- cubic trinickel silicide (space group Pm-3m, #221), V_Si–Br complex, Br coordinated by 12 Ni: r²SCAN (remark: not checked against measurements; the small cell strains the interstitial, raising its energy) interstitial Br–vacancy binding energy without zero-point correction (positive = attractive) 6.63 eV, ZPE-corrected binding energy of interstitial bromine to the vacancy (positive for attraction) 6.64 eV
- the reactant complex of the gas-phase protolysis RuF5 + CH3OH → Ru(CH3O)F4 + HF, quartet: ωB97X-D3(BJ) d(Ru–F) for the bond broken by the reaction 1.85 Å, Mayer bond order of the Ru–F bond broken in the reaction 0.83, d(H–O) for the bond broken by the reaction 0.97 Å, Mayer bond order of the H–O bond broken in the reaction 0.93, separation of the ruthenium and oxygen atoms between which the reaction forms a bond 2.09 Å, bond order (Mayer) of the Ru–O bond formed on going from reactants to products 0.46
- isolated Ni adatom at the B-type step (triangular microfacet) on Cu(111): transition-state theory on PBEsol with r2SCAN+rVV10's prefactor (remark: the same calculation in r2SCAN+rVV10 missed its lab check on barriers) per-path rate constant for hopping along the foot of the step at 25 °C 620000 s⁻¹, per-path rate constant for hopping along the foot of the step at 100 °C 1.3e+07 s⁻¹, per-path rate constant for hopping along the foot of the step at 250 °C 4.4e+08 s⁻¹, per-path rate constant for hopping along the foot of the step at 400 °C 3e+09 s⁻¹
- diamond cubic Si (space group Fd-3m), Zn on Si's site next to interstitial Co, charge -1, spin 1, about C3v symmetry, nucleus: Si with 4 Si at 2.34 to 2.37 Å, 4.44 Å from the atom with the most spin, mean of 6 alike: HSE06 Voronoi spin population of the atom 0.007 electrons, s-orbital spin population in the atom's PAW sphere 0.001 electrons, l = 1 component of the spin population in the atom's PAW sphere 0.002 electrons
- beta-gallium oxide (space group C2/m, #12), (Ge_Ga–Mg_Ga) defect complex, charge +1, spin 1/2, on the Ga site with 4 O at a mean 1.84 Å and the Ga site with 6 O at a mean 2.00 Å, about C1 symmetry, nucleus: Mg with 6 O at 1.99 to 2.11 Å, part of the defect, 2.1 Å from the atom with the most spin: HSE06 (remark: the isotropic part lacks core polarization) principal value of A(²⁵Mg) with the lowest magnitude 1.05 MHz, ²⁵Mg A-tensor eigenvalue ranked second by absolute value 1.65 MHz, largest-magnitude ²⁵Mg A-tensor eigenvalue 1.71 MHz
- elementary step *N2O → *N2 + *O on Rh(111) in the presence of 1.9 adsorbed MeCp per nm², periodic surface cell of 1.57 square nanometres: harmonic transition-state theory on RPBE//rev-vdW-DF2 (remark: the reactant is unbound in this method, so this means little) decadic logarithm of the forward rate coefficient in s⁻¹ at 200 °C 13.0, decadic logarithm of the forward rate coefficient in s⁻¹ at 300 °C 13.1, decadic logarithm of the forward rate coefficient in s⁻¹ at 400 °C 13.1
- α-Al2O3 (space group R-3c), interstitial Ag, charge 0, spin 1/2, about C3 symmetry, nucleus: Ag with 2 Al at 2.17 to 2.41 Å and 6 O at 2.22 to 2.27 Å, part of the defect, 2.17 Å from the atom with the most spin: DD-PBE0 on HSE06 geometries (remark: transition-metal guests' couplings missed their lab check; this charge is never the stable one) b(¹⁰⁷Ag) (A∥ = a + 2b) -23.4 MHz
- 4H-silicon carbide, Be_Si defect, 4H polytype, charge 0, spin 1, on the hexagonal site of Si, about Cs symmetry, nucleus: Si with 4 C at 1.87 to 1.89 Å, 1.87 Å from the atom with the most spin, mean of 2 alike: PBEsol on HSE06 geometries Voronoi spin population of the atom 0.004 electrons